DFT results

tetragonal TiSnO4 (I41md, No. 109)
functional: r²SCAN, of the electrons alone, at long wavelengths
birefringence: 0.153
refractive index: 2.316

rhombohedral Rb4BeP2 (R-3m, No. 166)
functional: TASK
calculated excess of the least direct gap over the band gap in TASK: 0.15 eV

BaGe2O5 (Cmce)
functional: r²SCAN+rVV10
lattice thermal conductivity in its best direction at 300 K by the Boltzmann equation in r2SCAN: 7.61 W/(m K)

Y6CdTl5 (Cmmm), (132) surface
functional: DFT-r2SCAN
surface energy: 0.87 J/m²

rhombohedral Fe4GeAs3 (R3, No. 146)
functional: DFT-r2SCAN
remark: the magnetic order is undecided
net magnetic moment: 1.33 μB per atom

cubic YBi3O6 (Ia-3, No. 206)
functional: DFT-r2SCAN
density: 8.17 g/cm³
energy above competing phases: 101 meV/atom
cohesive energy: 4.65 eV/atom

monoclinic Al9Si2O16(BO3) (Cm, No. 8)
functional: DFT-r2SCAN
formation energy: -3.19 eV per atom

Cs2HgSiTe4 (I-42m)
functional: r²SCANh
formation energy: -0.71 eV per atom

Ca2SnSe4 (Cmmm)
functional: r²SCAN+rVV10
lattice thermal conductivity in its best direction at 300 K by the Boltzmann equation in r2SCAN: 6.41 W/(m K)
share of the lattice thermal conductivity in r2SCAN with dispersion forces at 300 K that is left in grains of 50 nm: 66.4 %

tetragonal ErFe2B2 (I4/mmm, No. 139)
functional: DFT-r2SCAN
remark: 4f moments left out
largest atomic moment: 1.83 μB
magnetisation: 0.66 T
size of the spin polarisation at Fermi level: 29 %
lead of parallel spins over the best other order: 8 meV per magnetic atom

orthorhombic CaLaGe2 (Amm2, No. 38), (111) face
functional: DFT-r2SCAN
surface energy: 0.71 J/m²

Cu2ZnIn2S5 (C2221)
functional: DFT-HSE06
calculated band gap: 1.46 eV